Computed values

W2MoS3Se3 (space group Cm)
functional: PBE+D3(BJ)
theoretical band gap: 0.87 eV

antifluorite Na2S (space group Fm-3m), (110) surface, 11.6 Å film
functional: PBE
theoretical band gap: 2.14 eV

InGaS2 (space group R3m)
functional: HSE06
theoretical band gap: 1.79 eV

SiH (space group P-3m1)
functional: LDA
theoretical band gap: 1.81 eV

antimony selenide (Sb2Se3) (space group Pnma), sheet, number of layers: 2
functional: r2SCAN+D4
theoretical band gap: 1.09 eV
measured: bulk Sb2Se3 (orthorhombic, Pnma): band gap = 1.2 eV

GeCSi2O8 (space group C2)
functional: PBE
theoretical band gap: 4.51 eV

cesium hexafluoroantimonate (CsSbF6) (space group R-3), (11-20) surface plane, d_slab = 11.3 Å
functional: HSE06@PBE
theoretical band gap: 7.85 eV

GeSiN2O (space group Cm)
functional: PBEsol+D3
theoretical band gap: 3.35 eV